Computed values

| compound | case | theory | remark | result |
|---|---|---|---|---|
| a-In–Ga–Zn–O with cation ratio In:Ga:Zn = 2:1:1 | O atom (bonded to 3 In and 1 Zn at 2.08 to 2.45 Å), defect-free, quenched sample 6 | DFT-r2SCAN | such values missed their lab check; a learned potential made the glass | C_Q (e²qQ/h) of ¹⁷O 4.43 MHz; asymmetry parameter of the nuclear quadrupole interaction 0.57 |
| amorphous In-Ga oxide (In:Ga = 1:5) | O atom (bonded to 3 Ga; 3.22 Å from the defect) at an O vacancy (charge 0; the missing O was bonded to 4 Ga; nearest metals Ga at 1.3 Å, Ga at 1.6 Å, Ga at 2.3 Å, Ga at 2.3 Å and Ga at 3.4 Å) | HSE06 on r2SCAN geometries | such values missed their lab check; a learned potential made the glass | C_Q (e²qQ/h) of ¹⁷O 6.09 MHz |